orthorhombic Ag₂BaSnS₄(001)/λ-NdBO₃(101) heterostructure by r2SCAN+rVV10 with HSE06 band edges (remark: 4f levels left out) => VBM of Ag₂BaSnS₄ relative to NdBO₃ 2.76 eV, CBM of Ag₂BaSnS₄ relative to NdBO₃ -2.34 eV
hexagonal WSe₂(0001)/tetragonal MgF₂(101) heterostructure by r2SCAN+rVV10 with HSE06 band edges => VBM of WSe₂ relative to MgF₂ 5.54 eV, CBM of WSe₂ relative to MgF₂ -2.68 eV
cubic LiBr(100)/tetragonal Ba₃TiS₅(001) heterostructure by r2SCAN+rVV10 with HSE06 band edges => VBM of LiBr relative to Ba₃TiS₅ -3.05 eV, CBM of LiBr relative to Ba₃TiS₅ 0.88 eV
R-3m Ge4As2Te7(0001) on R-3c Cr2O3(0001) by r2SCAN+rVV10 with HSE06 band edges => VBM of Ge₄As₂Te₇ relative to Cr₂O₃ 1.94 eV, CBM of Ge₄As₂Te₇ relative to Cr₂O₃ -2.44 eV
rhombohedral RbPrSe₂(0001)/cubic CaF₂(111) heterostructure by r2SCAN+rVV10 with HSE06 band edges (remark: 4f levels left out) => VBM of RbPrSe₂ relative to CaF₂ 7.31 eV, CBM of RbPrSe₂ relative to CaF₂ 0.33 eV
cubic NaBr(110)/tetragonal K₂PdCl₄(201) heterostructure by r2SCAN+rVV10 with HSE06 band edges => VBM of NaBr relative to K₂PdCl₄ -0.02 eV, CBM of NaBr relative to K₂PdCl₄ 2.27 eV
rhombohedral IrF₃(011̄2)/rhombohedral MgB₉N(0001) heterostructure by r2SCAN+rVV10 with HSE06 band edges => VBM of IrF₃ relative to MgB₉N 0.02 eV, CBM of IrF₃ relative to MgB₉N 0.90 eV
orthorhombic RuAs₂(010)/trigonal La₂O₃(0001) heterostructure by r2SCAN+rVV10 with HSE06 band edges => VBM of RuAs₂ relative to La₂O₃ 1.99 eV, CBM of RuAs₂ relative to La₂O₃ -2.28 eV
β-ZrMo₂O₈(001)/monoclinic SrNb₂O₆(010) heterostructure by r2SCAN+rVV10 with HSE06 band edges => VBM of ZrMo₂O₈ relative to SrNb₂O₆ -0.62 eV, CBM of ZrMo₂O₈ relative to SrNb₂O₆ -0.80 eV
F-43m GaP(110) on I-42d CuInS2(110) by hybrid DFT (HSE06) => VBM of GaP relative to CuInS₂ 0.00 eV
I-42d AgGaTe2(101) on I-42d AgInSe2(101), fit 2 by hybrid DFT (HSE06) (remark: not checked against measurements) => VBM of AgGaTe₂ relative to AgInSe₂ 0.64 eV, CBM of AgGaTe₂ relative to AgInSe₂ 0.82 eV
cubic BAs(111)B/rhombohedral NaErS₂(0001) heterostructure by r2SCAN+rVV10 with HSE06 band edges (remark: 4f levels left out) => VBM of BAs relative to NaErS₂ 0.48 eV, CBM of BAs relative to NaErS₂ -0.90 eV
orthorhombic P(010)/rhombohedral InF₃(0001) heterostructure by r2SCAN+rVV10 with HSE06 band edges => VBM of P relative to InF₃ 5.48 eV, CBM of P relative to InF₃ -0.56 eV
cubic Ge(100)/orthorhombic Bi₂TeO₅(100) heterostructure by r2SCAN+rVV10 with HSE06 band edges => VBM of Ge relative to Bi₂TeO₅ 3.15 eV, CBM of Ge relative to Bi₂TeO₅ 0.73 eV
F-43m GaN(110) on P41212 TeO2(101) by r2SCAN+rVV10 with HSE06 band edges => VBM of GaN relative to TeO₂ 0.99 eV, CBM of GaN relative to TeO₂ -0.13 eV
rhombohedral CdCN₂(011̄2)/tetragonal SnO(001) heterostructure by r2SCAN+rVV10 with HSE06 band edges => VBM of CdCN₂ relative to SnO -1.03 eV, CBM of CdCN₂ relative to SnO 2.33 eV
rosiaite-type PbSb₂O₆(101̄2)/cubic GaP(100) heterostructure by r2SCAN+rVV10 with HSE06 band edges => VBM of PbSb₂O₆ relative to GaP -1.60 eV, CBM of PbSb₂O₆ relative to GaP -0.59 eV
perovskite YScO₃(100)/M'-GdTaO₄(001) heterostructure by r2SCAN+rVV10 with HSE06 band edges (remark: 4f levels left out) => VBM of YScO₃ relative to GdTaO₄ 0.76 eV, CBM of YScO₃ relative to GdTaO₄ 1.46 eV
tetragonal BaHI(001)/cubic GeTe(100) heterostructure by r2SCAN+rVV10 with HSE06 band edges => VBM of BaHI relative to GeTe -1.91 eV, CBM of BaHI relative to GeTe 1.30 eV
C2/c Ta2O5(111) on P-421m AgYTe2(100) by r2SCAN+rVV10 with HSE06 band edges => VBM of Ta₂O₅ relative to AgYTe₂ -3.75 eV, CBM of Ta₂O₅ relative to AgYTe₂ -0.50 eV
cubic InP(100)/cubic InAs(100) heterostructure, fit 4 by r2SCAN+rVV10 => VBM of InP relative to InAs -0.31 eV
monoclinic MgWO₄(010)/cubic InSb(110) heterostructure by r2SCAN+rVV10 with HSE06 band edges => VBM of MgWO₄ relative to InSb -3.14 eV, CBM of MgWO₄ relative to InSb 1.59 eV
tetragonal CdSiAs₂(110)/tetragonal ZnGeAs₂(110) heterostructure by r2SCAN+rVV10 (remark: not checked against measurements) => VBM of CdSiAs₂ relative to ZnGeAs₂ -0.30 eV, CBM of CdSiAs₂ relative to ZnGeAs₂ 0.22 eV
tetragonal Ga₂AsP(100) [zincblende (110)]/tetragonal CuAlSe₂(110) heterostructure by r2SCAN+rVV10 with dielectric-dependent hybrid r2SCAN band edges (remark: not checked against measurements) => VBM of Ga₂AsP relative to CuAlSe₂ 0.45 eV, CBM of Ga₂AsP relative to CuAlSe₂ -0.27 eV